Calculated properties

Task: estimate the r²SCAN on HSE06 geometries result for Zr on Al's site next to Zr on Al's site in wurtzite AlN (P63mc) (charge -1, spin 1/2, about Cs symmetry, nucleus: Al with 4 N at 1.88 to 1.90 Å, 5.4 Å from the atom with the most spin, mean of 2 alike) (remark: the isotropic part lacks core polarization).
Answer: ²⁷Al Fermi contact coupling A_iso 7.38 MHz and ²⁷Al anisotropic hyperfine constant b (A∥ = a + 2b) 0.48 MHz